compound; symmetry; system; theory; remark; specific surface energy [J m⁻²]
monoclinic tantalum(IV) oxide(001) surface; P21/c, no. 14; film 10.1 angstroms in thickness; SG4; doubtful: it includes the strain energy of another functional's geometry; 0.9
Pd5Au; C2/m; (100) surface, 11.3 Å film; MACE-MPA-0 (machine-learned potential); -; 1.3
CrRuIrGa; F-43m; (110) surface, 10.5 Å film; BEEF-vdW; "not the ground state; doubtful: it includes the strain energy of another functional's geometry"; 2.2
orthorhombic V3B4(010) surface; Immm, no. 71; film 4.5 angstroms in thickness; LDA; doubtful: it includes the strain energy of another functional's geometry; 4.7
tetragonal TbAgTe2(100) surface; P-421m, no. 113; film 3.5 angstroms in thickness; PBEsol+SOC; not the ground state; 0.6
rhombohedral dilanthanum triselenide(0001) surface; R-3c, no. 167; film 6.5 angstroms in thickness; r²SCAN; -; 0.7
TaVWSi6; Fmm2; (010) surface, 15.8 Å film; r²SCAN; -; 2.2
MgRh5Zn4; P4/mmm; (110) surface, 4.2 Å film; r²SCAN; -; 1.8
tetragonal TiNb2(110) surface; I4/mmm, no. 139; film 11.5 angstroms in thickness; MACE-MPA-0 (machine-learned potential); -; 1.8
orthorhombic YWN3(100) surface; Ama2, no. 40; film 5.6 angstroms in thickness; LDA; doubtful: it includes the strain energy of another functional's geometry; 1.8
orthorhombic strontium dioxide(100) surface; Immm, no. 71; film 18.9 angstroms in thickness; r2SCAN+D3(BJ)-ATM; -; 1.0
tetragonal MnAuAg(110) surface; I4mm, no. 107; film 11.8 angstroms in thickness; HSE06; doubtful: it includes the strain energy of another functional's geometry; 0.9
orthorhombic tungsten diphosphide(100) surface; -; film 4.7 angstroms in thickness; GAM; doubtful: it includes the strain energy of another functional's geometry; 2.2
orthorhombic HgZn2Te3(010) surface; Imm2, no. 44; film 13.2 angstroms in thickness; HSE06; -; 0.3
orthorhombic CoNiSi(001) surface; Pnma, no. 62; film 3.5 angstroms in thickness; MACE-MPA-0 (machine-learned potential); -; 2.2
monoclinic Sc5AsTe5(100) surface; C2/m, no. 12; film 6.0 angstroms in thickness; LDA; doubtful: it includes the strain energy of another functional's geometry; 1.2